First-principles data

α-Al2O3 (R-3c), Zn on Al's site next to Zr on Al's site, charge -1, spin 1/2, about C1 symmetry, nucleus: O with 2 Al at 1.78 to 1.88 Å, 1 Zn at 1.95 Å and 1 Zr at 2.14 Å, 2.14 Å from the atom with the most spin by DFT-HSE06 -> isotropic ¹⁷O hyperfine coupling a -7.54 MHz, axial ¹⁷O hyperfine coupling b (A∥ = a + 2b) -3.56 MHz, quadrupole coupling eQVzz/h of ¹⁷O 2.50 MHz, field-gradient asymmetry η 0.55, net spin on the atom (in its Voronoi cell) 0.039 electrons, net s spin on the atom (in its PAW sphere) 0.001 electrons
monoclinic HfO2 (P21/c), C on O's site next to La on Hf's site, charge -2, spin 1/2, on the O site with 4 Hf at a mean 2.20 Å, about C1 symmetry, nucleus: O with 3 Hf at 2.04 to 2.17 Å, 2.85 Å from the atom with the most spin by PBEsol on HSE06 geometries -> isotropic ¹⁷O hyperfine coupling a -10.3 MHz, axial ¹⁷O hyperfine coupling b (A∥ = a + 2b) -5.03 MHz, quadrupole coupling eQVzz/h of ¹⁷O -0.62 MHz, net spin on the atom (in its Voronoi cell) 0.036 electrons
baddeleyite (ZrO₂), substitutional osmium on the zirconium site (Os_Zr), charge +3, spin 1/2, about C1 symmetry, nucleus: O with 1 Os at 2.11 Å, 3 Zr at 2.22 to 2.35 Å and 2 O at 2.34 to 2.39 Å, 2.11 Å from the atom with the most spin by r²SCAN on HSE06 geometries (remark: in a test radical the isotropic part was over 25% off the all-electron value) -> isotropic ¹⁷O hyperfine coupling a 0.58 MHz, axial ¹⁷O hyperfine coupling b (A∥ = a + 2b) 2.20 MHz